Calculated properties

At the r²SCAN level, an O atom (bonded to 2 Ga and 1 Zn; 2.58 Å from the defect) at an O vacancy with one H 2.6 Å away (charge -1; as H on metal; the missing O was bonded to 3 Ga; the metals nearest to the vacant site are Ga at 1.4 Å, Ga at 1.6 Å, Ga at 2.2 Å, Ga at 3.4 Å and Zn at 3.4 Å) in amorphous Ga-Zn oxide (Ga:Zn = 2:1) (remark: such values missed their lab check; a learned potential made the glass; metals trap two of the electrons) shows a ¹⁷O NMR quadrupolar coupling parameter C_Q of 5.83 MHz and a quadrupolar asymmetry parameter ηQ of 0.37. At the r²SCAN level, an O atom (bonded to 3 In; 3.48 Å from the defect) at an O vacancy holding one H (charge -1; as H on metal; the missing O was bonded to 1 In, 1 Ga and 1 Zn; nearest metals Ga at 1.5 Å, Zn at 1.9 Å, In at 2.0 Å, Zn at 3.4 Å and Zn at 3.7 Å) in amorphous InGaZnO_x (In/Ga/Zn molar ratio 2/1/2) (remark: such values missed their lab check; a learned potential made the glass; it may ionize in a larger cell; metals trap two of the electrons, and in HSE06 such forms are almost never as stable as charge +1) shows a ¹⁷O NMR quadrupolar coupling parameter C_Q of 3.90 MHz and a quadrupolar asymmetry parameter ηQ of 0.60. At the harmonic transition-state theory on r2SCAN+rVV10//rev-vdW-DF2 level, the reaction RuCp2* + H* → Ru(Cp)* + CpH* on Al/Ru-terminated RuAl(110) (remark: the same calculation in rev-vdW-DF2 missed its lab check on barriers; the path may rise further; a lower path, on which other bonds change too, may exist; only an estimate, as no saddle converged; the slab's lower magnetic state isn't used) shows a 200 °C forward rate constant per site at unit coverages, log10(k/s⁻¹) of 1.4, a 300 °C forward rate constant per site at unit coverages, log10(k/s⁻¹) of 3.3, a 400 °C forward rate constant per site at unit coverages, log10(k/s⁻¹) of 4.6 and a log10 of the reverse reaction rate per site in s⁻¹ at unit coverages and 300 °C of -9.2. At the rev-vdW-DF2 level, the band of the antisymmetric deformation of CH3 bonded to O (2 modes per cell) at the reacting site after the step O-H* + SiMe3(OMe) → O-SiMe2(OMe)* + CH4 on hydroxylated α-cristobalite SiO2(101) (single silanols, 4.9 OH/nm²) (computational cell 1.6 nm² in area) (remark: not checked against measurements; the product may have lower forms) shows an IR band intensity per simulation cell (electric field along the surface normal) of 1.2 km/mol. At the PBE0-D3(BJ)/SMD//B3LYP-D4 with no outer waters level, the cathodic reaction of [GeF(OH)4]⁻ with 2 H⁺ and 2 e⁻ to give [GeF(OH)2]⁻ and 2 H2O in aqueous media (remark: the same calculation in ωB97M-V/SMD missed its lab check; the method's mean absolute error on like measurements is 0.38 V) shows an E⁰ vs. standard hydrogen electrode of -0.12 V. At the level of a mean-field microkinetic model on rev-vdW-DF2 (worse than guessing on published processes), thermal ALD of Ni2Al3 on Al-terminated Ni2Al3(10-11) from NiCl2, then Al(N(CH3)2)3, then H2 (doses: 10 Pa for 2 s then 100 Pa for 10 s then 100 Pa for 10 s, with 5 s purges) (remark: this model missed its lab check; growth may be false or begin too cold, as the functionals may put it too far downhill; growth from the precursor alone may be false; no growth of Ni2Al3; growth may be false, as a reactant would probably just condense) shows a net growth per cycle of aluminum at a deposition temperature of 100 °C of 0.00 atoms/nm² and a net growth per cycle of nickel at a deposition temperature of 100 °C of 0.00 atoms/nm². At the r²SCAN level, an O atom (bonded to 4 Zn; 3.71 Å from the defect) at interstitial H (charge +1; as a hydroxyl; nearest metals Zn at 2.3 Å, Zn at 2.3 Å, Zn at 2.5 Å, Zn at 2.6 Å and Zn at 2.6 Å) in amorphous Ga-Zn mixed oxide with a molar Ga-to-Zn ratio of 1:5 (remark: not checked against measurements; a learned potential made the glass; without the cell's charged background, about 0.2 eV higher per unit of positive charge; with the core hole its sign may differ) shows an initial-state O 1s core-level shift (CLS) from the mean O binding energy in the defect-free film of 0.13 eV and an O 1s BE shift (initial state only, same atom, defective minus pristine) of 0.10 eV. According to PBEsol, rutile TiO2 with 2 Sc for Ti and 1 O vacancy in 8 formula units (lowest arrangement found, (110) film clamped to the lattice of MoO2, space group Cm, the ideal rutile cell's axes a ≤ b) (remark: not checked against measurements; for one orientation of the dopants; the film keeps a shear from its dopants' order; undoped rutile TiO2 comes out much too soft; includes local shifts around the defects) has an ionic polarization P_ion (nominal charges) of 4.4 μC/cm2. According to r²SCAN, polar orthorhombic (Pca21) HfO2 with La on 6.25% of the cation sites and Nb on 6.25% of the cation sites ((001) film at +2% biaxial strain, one quasi-random Hf28La2Nb2O64 cell, lowest unconstrained path found for polarization reversal in 32 formula units) (remark: not checked against measurements; the path passes a structure below both polar states) has an energy barrier for polarization reversal of 1.4 meV per formula unit. At the harmonic transition-state theory on RPBE//rev-vdW-DF2 level, HCOOH(a) → COOH(a) + H(a) on the Rh(211) surface with a preadsorbed chlorine density of 5.6 atoms/nm² (slab area 1.07 × 10⁻¹⁴ cm² per cell) (remark: the barrier may be too high, as the path starts above the reactants' lowest state; any barrier to entering the layer is left out) shows a base-10 logarithm of the reaction probability per incident gas molecule at 300 °C, if not blocked by the layer of -12.9. At the DD-r2SCAN level, Re replacing Al in corundum (Al2O3) (minimum-energy configuration at every charge state) (remark: not checked against measurements) shows a V_rel (q = 0) of 8.7 Å^3. At the rev-vdW-DF2 with HSE06 band edges level, Rh replacing Al in zinc-blende AlP (Δμi = 0 for all elements, relative to the elemental phases) (remark: not checked against measurements) shows a defect formation energy E^f for a mid-gap Fermi level of 2.28 eV and a stable charge state q at midgap EF of 0.00 e. According to RPBE//rev-vdW-DF2, Al(C2H5)3 adsorbed at Al/Ni-terminated NiAl(110) with 0.6 nm⁻² of pre-adsorbed iPr-amd (1.64 nm² cell, iPr-amd: N,N'-diisopropylacetamidinate) (remark: the same calculation in rev-vdW-DF2 missed its lab check on clean surfaces) has an energy of adsorption (negative = exothermic) of 0.23 eV. According to PW6B95-D3(BJ)//ωB97X-D3(BJ), the product complex of the gas-phase protolysis Ru(Me-amd)2(CO)2 + (CH3)2NNH2 → Ru(CH3N(CH3)NH)(Me-amd)(CO)2 + HMe-amd (singlet; HMe-amd: N,N'-dimethylacetamidine, Me-amd: N,N'-dimethylacetamidinate) (remark: not checked against measurements) has a H(298 K) − ΣH(free reactants, 298 K) of -21.4 kJ/mol. At the r2SCAN+rVV10 on rescaled r2SCAN geometries level, an O interstitial in tetragonal MoSi2 (I4/mmm) (ground-state configuration, O adjacent to 2 Si and 2 Mo, O2 gas as the O reservoir) (remark: not checked against measurements) shows a heat of solution without zero-point correction of 1.08 eV and a solution energy with zero-point vibrational energy (ZPVE) evaluated at the r2SCAN level of 1.13 eV. According to HSE06 on r2SCAN geometries, an O atom (bonded to 1 In and 2 Zn; 3.76 Å from the defect) at an O vacancy holding one H (charge +1; as H on metal; the missing O was bonded to 4 Zn; nearest metals Zn at 2.0 Å, Zn at 2.0 Å, Zn at 2.9 Å, Zn at 2.9 Å and Zn at 3.3 Å) in amorphous InGaZnO_x (In/Ga/Zn molar ratio 1/3/6) (remark: such values missed their lab check; a learned potential made the glass) has a ¹⁷O NMR quadrupolar coupling parameter C_Q of 5.31 MHz. At the r²SCAN level, a substitutional Nb dopant in Ge-I (minimum-energy configuration at every charge state) shows a lowest eigenvalue of the elastic dipole tensor in charge state 0 (positive for lattice expansion) of 3.7 eV, a median of the three elastic dipole tensor eigenvalues for the defect with charge 0 (positive when the crystal tends to expand) of 3.7 eV and a maximum eigenvalue of the elastic dipole tensor Pij for q = 0 (positive = expansive) of 5.9 eV. According to TASK on r2SCAN geometries, crystalline AlSb (F-43m) containing 6.25 Te_Sb impurities per hundred Sb sites (1.1×10²¹ cm⁻³) (ordered neutral dopants, r2SCAN+rVV10 lattice parameters of the pristine host, spin-orbit coupling neglected) (remark: not checked against measurements) has a host-core-aligned shift of the valence band maximum (VBM) with doping of -0.110 eV, a band-unfolding weight of the VBM state of 97 %, a Te contribution to the valence band maximum of 2.5 %, a dopant-induced CB edge shift (host-core reference) of -0.144 eV, a spectral weight PKm(k) of the conduction band edge state of 86 % and a Te share of the CB edge of 6.7 %. At the r2SCAN ΔSCF on r2SCAN+rVV10 geometries level, a surface O atom (bonded to 3 Y, and to Si of the adsorbate; 0.2 Å above the adsorbate-free surface's top heavy atom) beside reacted SiMe3Cl (split into C3H9Si (on O and Y) and Cl (on Y)) on bare (111) slab of bixbyite-phase Y2O3 (adsorbed at an areal density of 0.52/nm²) (remark: its lab check passed, but had no case like this; other products may be lower) shows a BE(O 1s) relative to E_vac of the surface prior to adsorption (single-line experimental calibration) of 535.67 eV, an O 1s CLS relative to the substrate component of 1.86 eV, an O 1s core-level shift excluding final-state screening, relative to the same line of the substrate of 1.09 eV and a core-hole screening contribution to the O 1s BE shift relative to the substrate signal of 0.77 eV. According to r2SCAN+rVV10, a neutral In atom on Si's site in Si(001)-2×1 with an P top layer, adsorbate-free (simulation box cross-sectional area: 2.36 nm2) (remark: its k-points omit Γ, so the gap may be too wide) has a highest occupied state of the slab with In in the second atomic layer, with respect to vacuum of -5.74 eV and a LUS of the slab with In in the second atomic layer vs. E_vac of -5.48 eV. According to ωB97M-V/SMD//B3LYP-D4, the SiO2 model cluster Si(OH)F2-OSiH3 at the second intermediate of its silicon–oxygen bond cleavage by HF in aqueous medium (no further explicit waters, etchant at 1 mol/L, associative path; at this point: adduct) has a bond order (Wiberg) of the Si–O linkage to the departing fragment of 0.34, a charge of the central Si in Knizia's intrinsic atomic orbital scheme of 2.06 e and a partial charge on the leaving oxygen from intrinsic atomic orbital analysis of -0.81 e. According to rev-vdW-DF2, a lone Pd ad-atom directly on AlN(10-10), with no layer in between (remark: the same calculation in r2SCAN+rVV10 missed its lab check on metal adatoms) has an energy of adsorption from the free atom (negative for stable adsorption) of -2.834 eV. At the DD-PBE0 on HSE06 geometries level, a Si interstitial in 4H-SiC (4H polytype, charge +1, spin 1/2, about C1 symmetry, nucleus: C with 5 Si at 1.84 to 2.05 Å, 2.02 Å from the atom with the most spin) (remark: this charge is never the stable one; probably depends on the cell's size; sensitive to the k-mesh) shows an isotropic ¹³C hyperfine coupling constant of 64.4 MHz, an axial component b of the carbon-13 hyperfine tensor (A∥ = a + 2b) of -0.74 MHz and a net unpaired spin inside the atomic Voronoi polyhedron of 0.016 electrons. According to r2SCAN+rVV10 on rev-vdW-DF2 geometries, an ordered monolayer of the thiol C18H38S (R-SH → RS* + ½ H2, R = octadecyl) on bare WC(0001), ending in W (molecules packed at 3.9 per nm², 2 to a cell) (remark: not checked against measurements) has a grafting energy per molecule from the vapour onto the ungrafted surface (favourable when negative) of -4.23 eV and a work function of the bare surface of 5.15 eV.